Simulation summary

hybrid DFT (HSE06) gives Sn on In's site in In3GaN4 (Cm) (site 2a at 0.49 0 0.49) (remark: further charges may be stable) a (+1/0) charge transition level above the VBM of 1.02 eV and a (+1/0) charge transition level below the CBM of 0.00 eV.